Computed values

Calculations on TiVO$_{4}$ (space group P2$_{1}$) with r2SCAN+rVV10 yield a N(E) within ~0.4 eV of E$_{F}$ of 0.231 states/eV per atom, a spin polarisation near the Fermi level of 96.86 % and a largest atomic spin magnetic moment of 1.012 μB. Calculations on MoTe2 (space group P21/m) with PBE yield a N(E) within ~0.4 eV of E$_{F}$ of 0.367 states/eV per atom. With PBE, we obtain for a neutral zirconium-site vacancy (V$_{Zr}$) in Zr$_{3}$Ti$_{2}$Si$_{3}$ (space group P6$_{3}$/mcm) (32-atom simulation cell) a N(E) within ~0.4 eV of E$_{F}$ of 0.656 states/eV per atom. Calculations on neutral antisite manganese on the palladium sublattice (Mn$_{Pd}$) in MnPd$_{2}$Li (space group Fm$\bar{3}$m) (32-atom simulation cell) with PBEsol yield a N(E) within ~0.4 eV of E$_{F}$ of 0.407 states/eV per atom, a spin polarisation near the Fermi level of -23.23 %, a net spin magnetization integrated over the cell of 39.12 μB and a largest atomic spin magnetic moment of 3.768 μB. Calculations on VNbO$_{4}$ (space group P2$_{1}$/c) with WC yield a N(E) within ~0.4 eV of E$_{F}$ of 0.424 states/eV per atom, a spin polarisation near the Fermi level of 73.78 % and a largest atomic spin magnetic moment of 1.604 μB. With r2SCAN, we obtain for neutral antisite gallium on the indium sublattice (Ga$_{In}$) (site 3 of 3) in Ir$_{4}$In$_{5}$Ga$_{3}$ (space group P$\bar{4}$3m) (48-atom simulation cell) a N(E) within ~0.4 eV of E$_{F}$ of 0.456 states/eV per atom. With BLYP, we obtain for LiNb$_{2}$O$_{5}$ (space group P2/m) a N(E) within ~0.4 eV of E$_{F}$ of 0.191 states/eV per atom. Calculations on a gallium atom occupying a germanium lattice site (Ga$_{Ge}$) (site 5 of 7) in Ge$_{7}$C (space group P3m1) (doped with 3.57% gallium) with GFN1-xTB (tight binding) yield a N(E) within ~0.4 eV of E$_{F}$ of 0.238 states/eV per atom. With LAK, we obtain for N substituting for C (site 5 of 5) in MoSi4C5 (space group P3m1) (5% N) a N(E) within ~0.4 eV of E$_{F}$ of 0.230 states/eV per atom. With AM05, we obtain for an iridium atom occupying a platinum lattice site (Ir$_{Pt}$) (site 4 of 4) in Fe$_{4}$Pt$_{5}$Ni$_{7}$ (space group Cmm2) (doped with 20% iridium) a N(E) within ~0.4 eV of E$_{F}$ of 1.029 states/eV per atom, a spin polarisation near the Fermi level of -35.62 % and a largest atomic spin magnetic moment of 3.011 μB. Calculations on a neutral N vacancy in TaN (space group P-62m) (36-atom cell) with PBE yield a N(E) within ~0.4 eV of E$_{F}$ of 0.193 states/eV per atom. With SCAN, we obtain for a neutral Cr vacancy in CuCrSe2 (space group R3m) (28-atom cell) a N(E) within ~0.4 eV of E$_{F}$ of 0.280 states/eV per atom, a spin polarisation near the Fermi level of 43.48 %, a net spin magnetization integrated over the cell of 15.91 μB and a largest atomic spin magnetic moment of 2.975 μB. With rev-vdW-DF2, we obtain for a neutral N vacancy (next to 3 Nb and 3 Ta) in TiTaNb2N4 (space group P3m1) (32-atom cell) a N(E) within ~0.4 eV of E$_{F}$ of 0.381 states/eV per atom. With LAK, we obtain for a neutral C vacancy in Hf4C3N (space group Pm-3m) (32-atom cell) a N(E) within ~0.4 eV of E$_{F}$ of 0.171 states/eV per atom. With SCAN, we obtain for δ-Al$_{3}$Ni$_{2}$ (space group P$\bar{3}$m1) a N(E) within ~0.4 eV of E$_{F}$ of 0.282 states/eV per atom. With PBE+D3(BJ), we obtain for ReMoS2Te2 (space group P3m1) a N(E) within ~0.4 eV of E$_{F}$ of 0.417 states/eV per atom. Calculations on neutral interstitial hydrogen (H$_{i}$) in BaAlGe (space group P$\bar{6}$m2) (24-atom simulation cell) with PBE yield a N(E) within ~0.4 eV of E$_{F}$ of 0.437 states/eV per atom. Calculations on a selenium atom occupying a tellurium lattice site (Se$_{Te}$) in B$_{2}$CTe (space group R3m) (sublattice concentration 1/7) with rVV10 yield a N(E) within ~0.4 eV of E$_{F}$ of 0.204 states/eV per atom. With r2SCAN+rVV10, we obtain for HfZr7C3N5 (space group Cm) a N(E) within ~0.4 eV of E$_{F}$ of 0.256 states/eV per atom. With r2SCAN, we obtain for a neutral Pt vacancy (site 5 of 5) in PdPt5GeSi5 (space group P4mm) (48-atom cell) a N(E) within ~0.4 eV of E$_{F}$ of 0.196 states/eV per atom. Calculations on HfZrN (space group Pmn2$_{1}$) with PBE yield a N(E) within ~0.4 eV of E$_{F}$ of 0.461 states/eV per atom. Calculations on orthorhombic PtGe with r2SCAN+rVV10 yield a N(E) within ~0.4 eV of E$_{F}$ of 0.245 states/eV per atom. With RPBE, we obtain for a neutral titanium-site vacancy (V$_{Ti}$) (site 3 of 4) in Hf$_{3}$TaTi$_{4}$Si$_{8}$ (space group Pm) (32-atom simulation cell) a N(E) within ~0.4 eV of E$_{F}$ of 0.402 states/eV per atom. With rev-vdW-DF2, we obtain for VPtSi (space group F$\bar{4}$3m) a N(E) within ~0.4 eV of E$_{F}$ of 0.919 states/eV per atom, a spin polarisation near the Fermi level of 77.74 % and a largest atomic spin magnetic moment of 1.002 μB. Calculations on Co$_{3}$Fe$_{2}$NiP$_{4}$ (space group Pmm2) with r2SCAN yield a N(E) within ~0.4 eV of E$_{F}$ of 0.396 states/eV per atom, a spin polarisation near the Fermi level of -46.13 % and a largest atomic spin magnetic moment of 1.387 μB. Calculations on an indium atom occupying a palladium lattice site (In$_{Pd}$) in PdGa$_{5}$ (space group I4/mcm) (sublattice concentration 1/4) with rSCAN (remark: doubtful) yield a N(E) within ~0.4 eV of E$_{F}$ of 0.278 states/eV per atom. With LDA, we obtain for an antimony atom occupying a tellurium lattice site (Sb$_{Te}$) (site 2 of 3) in TiPtSTe$_{3}$ (space group Pm) (sublattice concentration 1/12) a N(E) within ~0.4 eV of E$_{F}$ of 0.299 states/eV per atom. With SCAN, we obtain for antimony at a substitutional site (Sb$_{Sn}$) (site 1 of 2) in Sn (space group P6$_{3}$/mmc) (doped with 3.12% antimony) a N(E) within ~0.4 eV of E$_{F}$ of 0.151 states/eV per atom. Calculations on a silicon atom occupying an arsenic lattice site (Si$_{As}$) in LaRhAs (space group I4$_{1}$md) (doped with 10% silicon) with vdW-DF yield a N(E) within ~0.4 eV of E$_{F}$ of 0.586 states/eV per atom. With PBE, we obtain for neutral interstitial hydrogen (H$_{i}$) in Ta$_{2}$PdS$_{6}$ (space group C2/m) (27-atom simulation cell) a N(E) within ~0.4 eV of E$_{F}$ of 0.166 states/eV per atom. Calculations on iron at a substitutional site (Fe$_{Rh}$) in Rh (doped with 3.7% iron) with r2SCAN yield a N(E) within ~0.4 eV of E$_{F}$ of 1.312 states/eV per atom, a spin polarisation near the Fermi level of 6.62 %, a net spin magnetization integrated over the cell of 3.124 μB and a largest atomic spin magnetic moment of 3.312 μB. Calculations on rocksalt SiC with PBE (remark: doubtful) yield a N(E) within ~0.4 eV of E$_{F}$ of 0.122 states/eV per atom.